Computed values

## a-InGaZnO (In:Ga:Zn = 2:1:1), In atom (bonded to 7 O; to 6 O without the defect; 2.98 Å from the defect) at an O vacancy with one H 2.1 Å away (charge -1; as H on metal; the missing O was bonded to 2 Ga and 1 Zn; the metals nearest to the vacant site are Ga at 1.6 Å, Zn at 1.9 Å, Ga at 1.9 Å, Ga at 2.7 Å and Zn at 3.4 Å)
HSE06 on r2SCAN geometries results
remark: such values missed their lab check, which had only other elements; a learned potential made the glass; it may ionize in a larger cell; metals trap two of the electrons, and in HSE06 such forms are almost never as stable as charge +1
quadrupole coupling constant C_Q of ¹¹⁵In: -198 MHz